Within HSE06 on r2SCAN geometries, an O atom (bonded to 2 In and 1 Ga; 2.58 Å from the defect) at interstitial H (charge +1; as a hydroxyl; nearest metals In at 2.6 Å, Ga at 2.6 Å, In at 2.7 Å, In at 2.8 Å and In at 3.5 Å) in amorphous ternary oxide containing indium and gallium in a mole ratio of 2 to 1 (remark: such values missed their lab check; a learned potential made the glass) is found to have a ¹⁷O quadrupolar coupling constant C_Q of 3.83 MHz. Within LAK on r2SCAN geometries, an O atom (bonded to 2 In and 1 Ga; 3.24 Å from the defect) at interstitial H (charge -1; as a hydroxyl; nearest metals Zn at 2.7 Å, Ga at 2.7 Å, Ga at 2.9 Å, In at 2.9 Å and Ga at 3.2 Å) in amorphous multicomponent oxide with In, Ga and Zn cations in a mole ratio of 1:3:2 (remark: such values missed their lab check; a learned potential made the glass; metals trap two of the electrons, and in HSE06 such forms are almost never as stable as charge +1) is found to have a ¹⁷O quadrupolar coupling constant C_Q of 5.12 MHz. An O atom (bonded to 1 In and 2 Zn; 3.90 Å from the defect) at an O vacancy holding two H (charge 0; as two H on metals; the missing O was bonded to 2 Ga and 1 Zn; nearest metals Ga at 1.8 Å, Ga at 2.4 Å, Zn at 2.6 Å, Ga at 3.0 Å and Ga at 3.6 Å) in amorphous multicomponent oxide with In, Ga and Zn cations in a mole ratio of 1:4:1 was studied in LAK on r2SCAN geometries (remark: such values missed their lab check; a learned potential made the glass; includes a lasting rearrangement of the glass), where its ¹⁷O quadrupolar coupling constant C_Q equals 3.88 MHz. An O atom (bonded to 3 Ga at 1.85 to 1.95 Å) (the 4th highest in coupling of 4 such) in amorphous Ga2O3 (a-Ga2O3) (no defects, quench #7) was studied in r2SCAN (remark: such values missed their lab check; a learned potential made the glass), where its ¹⁷O quadrupolar coupling constant C_Q equals 5.27 MHz and its asymmetry ηQ of the quadrupole coupling tensor equals 0.33. Within r2SCAN, an O atom (bonded to 3 Ga; 3.94 Å from the defect) at an O vacancy holding one H (charge -1; as H on metal; the missing O was bonded to 3 Ga; nearest metals Ga at 1.6 Å, Ga at 1.7 Å, Ga at 2.2 Å, Ga at 3.2 Å and Ga at 3.3 Å) in amorphous ternary oxide containing gallium and zinc in a mole ratio of 5 to 1 (remark: such values missed their lab check; a learned potential made the glass; metals trap two of the electrons) is found to have a ¹⁷O quadrupolar coupling constant C_Q of 6.03 MHz and an asymmetry ηQ of the quadrupole coupling tensor of 0.15. Within r2SCAN, an O atom (bonded to 2 In and 1 Ga at 1.85 to 2.21 Å) in amorphous multicomponent oxide with In, Ga and Zn cations in a mole ratio of 3:1:1 (no defects, quench #7) (remark: such values missed their lab check; a learned potential made the glass) is found to have a ¹⁷O quadrupolar coupling constant C_Q of 4.23 MHz and an asymmetry ηQ of the quadrupole coupling tensor of 0.67. An O atom (bonded to 4 Zn; 2.66 Å from the defect) at an O vacancy holding one H (charge -1; as H on metal; the missing O was bonded to 1 In and 2 Zn; nearest metals Zn at 1.7 Å, In at 1.9 Å, Zn at 2.0 Å, Zn at 3.1 Å and Zn at 3.4 Å) in amorphous ternary oxide containing indium and zinc in a mole ratio of 1 to 1 was studied in r2SCAN (remark: such values missed their lab check; a learned potential made the glass; it may ionize in a larger cell; metals trap two of the electrons, and in HSE06 such forms are almost never as stable as charge +1), where its ¹⁷O quadrupolar coupling constant C_Q equals 2.48 MHz and its asymmetry ηQ of the quadrupole coupling tensor equals 0.45. An O atom (bonded to 2 Ga and 1 Zn; 2.85 Å from the defect) at interstitial H (charge -1; as a hydroxyl; nearest metals Ga at 2.4 Å, Zn at 2.6 Å, Zn at 2.7 Å, Zn at 3.1 Å and Ga at 3.2 Å) in amorphous ternary oxide containing gallium and zinc in a mole ratio of 2 to 1 was studied in LAK on r2SCAN geometries (remark: such values missed their lab check; a learned potential made the glass; metals trap two of the electrons; the sign means little, as η is near 1), where its ¹⁷O quadrupolar coupling constant C_Q equals 4.48 MHz. An O atom (bonded to 1 In and 2 Ga at 1.85 to 2.23 Å) in amorphous multicomponent oxide with In, Ga and Zn cations in a mole ratio of 1:2:1 (no defects, quench #6) was studied in r2SCAN (remark: such values missed their lab check; a learned potential made the glass), where its ¹⁷O quadrupolar coupling constant C_Q equals -3.80 MHz and its asymmetry ηQ of the quadrupole coupling tensor equals 0.77. Within r2SCAN, an O atom (bonded to 3 Ga and 1 Zn; to 2 Ga and 1 Zn without the defect; 2.92 Å from the defect) at an O vacancy (charge +2; the missing O was bonded to 2 Ga and 1 Zn; nearest metals Zn at 2.0 Å, Ga at 2.2 Å, Ga at 2.9 Å, Zn at 3.3 Å and Ga at 3.5 Å) in amorphous ternary oxide containing gallium and zinc in a mole ratio of 1 to 1 (remark: such values missed their lab check; a learned potential made the glass) is found to have a ¹⁷O quadrupolar coupling constant C_Q of 2.48 MHz and an asymmetry ηQ of the quadrupole coupling tensor of 0.88. Within LAK on r2SCAN geometries, an O atom (bonded to 2 In and 1 Ga; 3.69 Å from the defect) at an O vacancy (charge +2; the missing O was bonded to 2 In and 1 Ga; nearest metals Ga at 2.1 Å, In at 2.4 Å, In at 2.4 Å, Zn at 2.9 Å and In at 3.5 Å) in amorphous In-Ga-Zn oxide (In:Ga:Zn = 10:1:1) (remark: such values missed their lab check; a learned potential made the glass) is found to have a ¹⁷O quadrupolar coupling constant C_Q of 5.44 MHz. An O atom (bonded to 1 In and 2 Ga at 1.85 to 2.13 Å) in amorphous In-Ga-Zn oxide (In:Ga:Zn = 2:3:1) (defect-free, quenched sample 8) was studied in r2SCAN (remark: such values missed their lab check; a learned potential made the glass), where its ¹⁷O quadrupolar coupling constant C_Q equals 5.24 MHz and its asymmetry ηQ of the quadrupole coupling tensor equals 0.78.